DFT (r2SCAN) gives an O atom (bonded to 1 In, 1 Ga and 2 Zn at 1.87 to 2.29 Å) in low-density amorphous InGaZnO4 (5.24 g/cm³) (defect-free quenched configuration #1) (remark: such values missed their lab check; a learned potential made the glass) a ¹⁷O QCC (C_Q) of 1.97 MHz and an EFG asymmetry parameter η of 0.22.